DFT results

[r2SCAN+D3(BJ)] silicon phosphide (SiP), neutral P-on-Si antisite defect (PSi) in a sheet, cell size N_atoms = 64 (remark: doubtful): electron work function = 4.24 eV
[r2SCAN+SOC] tetragonal Zn3WZr4 (P4/mmm), (110) facet, d_slab = 11.8 Å: electron work function = 4.22 eV
[PBEsol] orthorhombic iron monoaluminide (FeAl) (Imma), (001) facet, d_slab = 12.2 Å: electron work function = 4.45 eV
[r2SCAN+rVV10] trigonal Ni3IrSe8 (P-3m1), 2D slab, layer count 3: electron work function = 5.39 eV
[r2SCAN] ordered GeS1.5Te0.5, 2D slab: electron work function = 5.35 eV
[PBEsol] monoclinic Sn3Se4 (C2/m), (001) facet, d_slab = 18.6 Å: electron work function = 4.98 eV
[r2SCAN] orthorhombic AlGa5Mn6 (Cmmm), (010) facet, d_slab = 11.4 Å: electron work function = 4.41 eV
[HSE06] tetragonal CuPt4Co3 (P4/mmm), (110) facet, d_slab = 5.7 Å (remark: doubtful: the cells may be in different spin or electronic states, so their differences needn't come from the stated change): electron work function = 4.87 eV
[PBEsol] tetragonal BiSn2Ga (I-42d), (110) facet, d_slab = 4.5 Å (remark: doubtful): electron work function = 4.13 eV
[HSE06] triclinic Sn2In2Ag5 (P-1), (010) facet, d_slab = 15.2 Å: electron work function = 4.06 eV
[r2SCAN+rVV10] cubic Ga2CoRu (Fm-3m), (110) facet, d_slab = 4.1 Å: electron work function = 4.59 eV
[r2SCAN] La2FeGe4 (Amm2), (110) surface, 7.6 Å film (remark: doubtful): electron work function = 3.42 eV
[optPBE-vdW] δ-Al3Pd2 (P-3m1), (11-20) facet, d_slab = 6.3 Å: electron work function = 4.72 eV
[HSE06] triclinic Bi2HgSn2 (P-1), (001) facet, d_slab = 11.5 Å: electron work function = 4.14 eV
[vdW-DF3-opt2] hexagonal Co2AsTe2 (P63/mmc), 2D slab, 1 monolayer: electron work function = 4.80 eV
[PBEsol] Ti3GeC (Cmcm), (110) surface, 12.1 Å film: electron work function = 3.44 eV
[r2SCAN] orthorhombic Zn8Pt2Mn (Immm), (010) facet, d_slab = 10.5 Å (remark: not the ground state): electron work function = 4.39 eV
[PBEsol] MgLaCu2Al (I-4m2), (100) surface, 6.2 Å film: electron work function = 3.53 eV
[LDA] orthorhombic ZnCa3 (Pnma), (100) facet, d_slab = 7.9 Å: electron work function = 1.55 eV
[PBEsol] trigonal Zn2Au2MgBa (P-3m1), (10-10) facet, d_slab = 3.9 Å: electron work function = 4.05 eV
[PBEsol] Ga8Pd6Mg, (10-11) thin film, thickness: approx. 12 Å, indexing: ordered cell, substitution: In for outermost Ga: electron work function = 4.36 eV
[r2SCAN] tetragonal AgZr4 (I4/m), (101) facet, d_slab = 3.6 Å: electron work function = 3.33 eV
[PBEsol] hexagonal lead(II) sulfide (PbS) (P63/mmc), (11-20) facet, d_slab = 10.2 Å: electron work function = 4.27 eV; vs observed: PbS (Fm-3m): work function = 4.8 eV
[r2SCAN+rVV10] Ta3Mo8 (C2/m), (110) surface, 8.3 Å film: electron work function = 4.11 eV